Calculated properties

Within DD-RSH-CAM, Ag$_{\mathrm{Mo}}$ in 2H-molybdenum(IV) selenide is found to have a d$_{min}$(Ag–Se), q = -2 of 2.56 angstrom and a silver displacement from the lattice site in the -2 charge state of 0.36 angstrom. Ag$_{\mathrm{Zn}}$ in ordered Mg$_{0.125}$Zn$_{0.875}$Se (space group F$\bar{4}$3m, no. 216) (atomically ordered alloy, substitution at the 4b Wyckoff site, 4 neighbouring Se atoms, average site–Se distance 2.47 Å) was studied in DD-RSH-CAM, where its d$_{min}$(Ag–Se), q = 0 equals 2.58 angstrom, its silver displacement from the lattice site in the 0 charge state equals 0.02 angstrom, its d$_{min}$(Ag–Se), q = -1 equals 2.58 angstrom and its silver displacement from the lattice site in the -1 charge state equals 0.04 angstrom.